Computed values

When TiO2 (phase not stated) is measured, the Debye temperature is 760 K (calorimetric, low-temperature limit). When TiO2 (rutile, P42/mnm) is measured, the transverse speed of sound is 5.15 km/s (polycrystal). GGA-PBEsol predicts that bronze-phase TiO₂ has an isotropic aggregate VS of 4.145 km/s and a θD^el of 608.7 K.

SevenNet-0 (machine-learned potential) predicts that Sr₄Zr₃PbO₁₂ (#2) has an isotropic aggregate VS of 3.464 km/s and a θD^el of 470.8 K.